Compound	Space group	System	Functional	Remark	Result
MgCu<sub>4</sub>Bi	F-43m	-	hybrid DFT (HSE06)	-	Poisson's ratio (Hill average) 0.338
Si<sub>5</sub>C<sub>3</sub>	P3m1	(11-20) surface plane, slab thickness = 6.3 Å	DFT (r2SCAN)	-	surface energy 1.51 J/m²
Pb4STeSe2	P21/m	-	HSE12	-	calculated band gap 1.08 eV
Zr<sub>4</sub>AsN<sub>2</sub>S	P-6m2	(11-20) surface plane, slab thickness = 8.4 Å	DFT (r2SCAN)	-	mean distance to the nearest neighbour 2.320 Å; distance between the film's outermost nuclei 7.555 Å; shortest distance between two atoms 2.169 Å
Cs<sub>2</sub>TaBr<sub>6</sub>	Fm-3m	(1 1 0) surface plane, slab thickness = 3.8 Å	DFT-PBEsol	-	density of states within about 0.2 eV of the Fermi level 1.561 states/eV per atom
LaZrPd<sub>2</sub>Sb<sub>2</sub>	P-3m1	(10-10) surface plane, slab thickness = 7.9 Å	hybrid DFT (HSE06)	-	calculated band gap 0.00 eV
Sc<sub>8</sub>C<sub>2</sub>N<sub>2</sub>Se<sub>3</sub>S	C2/m	-	PET-OMAD-S (machine-learned potential)	-	shear modulus (Hill average) 92.87 GPa; Young's modulus (Hill average) 223.9 GPa; highest zone-centre vibration of the computed cell 516.1 cm⁻¹; energy of mixing from Sc4CNSe2 and Sc4CNS2 in the P2/m structure 6.927 meV/atom; Poisson's ratio (Hill average) 0.205; longitudinal speed of sound in a polycrystal 7.320 km/s
Ni<sub>2</sub>AlO<sub>4</sub>	I4<sub>1</sub>/amd	Si<sub>Al</sub> defect, substitution level 1/4	DFT (r2SCAN)	-	density of states within about 0.4 eV of the Fermi level 0.402 states/eV per atom; spin polarisation near the Fermi level 75.20 %; net spin moment of the cell 13 μB; largest spin moment on one atom 1.457 μB
Ag2BiSbO2S2	Imma	-	DD-r2SCANH	-	calculated band gap 1.12 eV
MgPb<sub>2</sub>S<sub>2</sub>Se	P-3m1	(10-10) surface plane, slab thickness = 14.0 Å	hybrid DFT (HSE06)	-	calculated band gap 1.19 eV
GaAl<sub>3</sub>PAs<sub>3</sub>	Pmm2	V<sub>As</sub><sup>×</sup> defect (next to 4 Al), supercell of 32 atoms	hybrid DFT (HSE06)	-	calculated widest gap near the Fermi level 1.147 eV; calculated gap between filled and empty levels 0.000 eV; net spin moment of the cell 1 μB; largest spin moment on one atom 0.082 μB
SrLa<sub>3</sub>Rh<sub>8</sub>	R3m	-	DFT (r2SCAN)	-	lattice constant a 5.419 Å; lattice constant c 26.52 Å
Y<sub>3</sub>Rh<sub>2</sub>	R-3	N<sub>i</sub><sup>×</sup> defect, supercell of 30 atoms	hybrid DFT (HSE06)	-	density of states within about 0.4 eV of the Fermi level 0.457 states/eV per atom
Th3P4-type La<sub>3</sub>Te<sub>4</sub>	-	S<sub>Te</sub> defect, substitution level 1/16	hybrid DFT (HSE06)	doubtful: it includes the strain energy of another functional's geometry	substitution energy -0.50 eV
KTlS	P2<sub>1</sub>/m	(1 0 0) surface plane, slab thickness = 5.6 Å	r2SCAN+SOC	-	ionization potential 3.62 eV
Ta<sub>2</sub>IrCo<sub>2</sub>	P4/mbm	-	DFT (r2SCAN)	-	density of states within about 0.4 eV of the Fermi level 0.822 states/eV per atom